Calculated properties

BiSb3Se2Te4 (space group Cm), sheet, 2 layers by PBE+D3(BJ) → EA 4.45 eV
BaSrZrSnO₆ (space group I4/mmm, tetragonal) by rigid-ion Morse (force field) → highest Gamma-point phonon wavenumber of the calculated cell 954.6 cm⁻¹
Nb2RhGa (space group Pmmm), (110) surface, 11.6 Å film by DFT-PBEsol → mean nearest-neighbor separation 2.683 Å, slab thickness d between the centres of the outermost atoms 9.899 Å, shortest interatomic distance d_min 2.644 Å
wurtzite BP (space group P6₃mc, hexagonal), (101̄0) facet, 13.8 Å film by DFT-PBEsol → surface formation energy 1.66 J/m^2
ordered Ta₀.₅Nb₀.₅Mn₂ (space group F4̄3m, cubic), Mn_Nb⁰ center, 24-atom cell by DFT-r2SCAN → N(E) within ~0.4 eV of EF 0.861 states/eV per atom, spin polarisation of the electronic states near the Fermi level 39.01 %, maximum spin magnetic moment on a single atom 3.287 μ_B
ordered GeSe₀.₅S₁.₅ (space group C2, monoclinic) by PW91 (remark: doubtful) → reciprocal of the direction-averaged inverse hole effective mass 1.315 m₀
O3-type NaCrS₂, (112̄0) facet, 5.3 Å film by DFT-r2SCAN → surface formation energy 1.08 J/m^2
InGaNSb (space group R3m, rhombohedral), Cd_Ga center, 1 in 7 by rVV10 → N(E) within ~0.4 eV of EF 0.258 states/eV per atom
Ge3Si (space group C2/m) by DFT-PBEsol → ΔEf 0.03 eV/atom
rutile MoO₂, V_O⁰ center, 24-atom cell, O-rich by DFT (LDA) (remark: doubtful: it includes the strain energy of another functional's geometry) → formation energy 4.62 eV
graphite (C) (space group P63/mmc), neutral F interstitial, 48-atom cell by DFT-r2SCAN (remark: doubtful: the moment doesn't fit the electron count, so bands are partly filled on this k-mesh) → total spin magnetic moment of the cell 0.556 μ_B, maximum spin magnetic moment on a single atom 0.058 μ_B
AlBAs2 (space group R3m), (11-20) surface, 9.3 Å film by DFT-PBE → EA 4.49 eV